Crystal, Space group, System, Functional, Remark, Surface energy [J/m2]
orthorhombic PdPt₃V₂ (100) surface, #65, 7.7 Å slab, DFT (r2SCAN), doubtful: it includes the strain energy of another functional's geometry, 2.30